Calculated properties

formula, case, method, remark, "closest Zr···C contact, Zr of the molecule to C of an inhibitor [Å]", "vertical position of the precursor's Zr atom relative to the topmost non-hydrogen atom of the unperturbed layer, positive above [Å]", Q_Bader(adsorbate) [e]
amorphous HfO2 with 6.7 OH/nm², "ZrCl4 adsorbed on a full inhibitor layer of aniline (bound by aniline + OH* → C6H6N* + H2O; 4.2 per nm²), supercell area of 1.19 nm²", r²SCAN+rVV10, one patch of a glass that a learned potential made, 2.77, 0.4, -0.09